First-principles data

Calculations on Ti2Rh2AsP (P-4m2) with vdW-DF3-opt2 yield an energy of mixing from TiRhAs and TiRhP in the F-43m structure of 4.946 meV/atom.